compound	space group	case	functional	remark	result
CsCl-type rhodium aluminide	-	pressure: 2.5 GPa	GGA-PBE	-	atomic volume 13.4 Å³ per atom
Y₃LuO₆	R3	under biaxial strain of +3.6% in the (0001) plane, other dimensions fixed	GGA-PBE	doubtful	strain energy per atom 40.60 meV atom⁻¹
Al6P4AsSb	Cm	-	SevenNet-0 (machine-learned potential)	-	atomic volume 22.4 Å³ per atom
Si₂C₃	R3m	pressure: 12 GPa	GGA-PBEsol	-	cell parameter a 2.756 Å; unit cell dimension c 40.40 Å; mass per unit volume 3.457 g/cc; average distance from each atom to its closest neighbor 1.713 Å; shortest Si–X distance (X in the first shell) 1.748 Å; longest Si bond length in the first coordination shell 1.926 Å
ordered In₀.₅Al₁.₅O₃	R3	+3% (11-20) biaxial strain	SevenNet-0+D3(BJ) (machine-learned potential)	-	strain energy per atom 17.98 meV atom⁻¹; avg. in-plane stress (+ = tension) 9.653 GPa
ordered Sn₀.₇₅Si₀.₂₅	P-4m2	-	LDA	-	atomic volume 29.7 Å³ per atom
RuCu₃	P4/mmm	-	GGA-PBEsol	-	ΔHf 0.19 eV atom⁻¹
Ag₂BaSnS₄	C2/m	-	SCAN	doubtful: it includes the strain energy of another functional's geometry	ΔHf -0.73 eV atom⁻¹
GeSi7	R3m	-	PET-OMat-S (machine-learned potential)	-	atomic volume 20.8 Å³ per atom
barium monoferrite (BaFe₂S₄)	-	+1.6% (001) biaxial strain	r²SCAN	-	computed energy band gap 1.22 eV
ordered Cd₀.₅Hg₀.₅S	P-4m2	-2.25% (001) biaxial strain	MACE-MPA-0 (machine-learned potential)	without LO-TO splitting	top zone-centre optical mode 266 cm-1
Mg₃CdGe₄O₈	Pm	-	GGA-PBE	-	cell parameter a 8.193 Å; length of lattice vector b 3.225 Å; unit cell dimension c 9.321 Å; mass per unit volume 4.144 g/cc; average distance from each atom to its closest neighbor 1.933 Å; angle β between the conventional lattice vectors a and c 100.8 deg
CoCl2	-	sheet, +0.5% uniaxial strain in its plane, at right angles to a shortest lattice vector	r²SCAN	-	maximum local spin moment 2.633 Bohr magnetons
SbAlNP	R3m	-	LDA	-	lowest optical phonon frequency at Γ (imaginary shown as negative) 114.4 cm-1
NdRh₂As₂	P4/nmm	-	WC	doubtful	average DOS within approximately ±0.2 eV of the Fermi level 1.932 states/eV per atom; spin polarization near the Fermi level 68.54 %
Ta₂Nb₂Si₃Ge	Pm	+1.5% (001) biaxial strain	PET-OMat-S (machine-learned potential)	-	atomic volume 16.6 Å³ per atom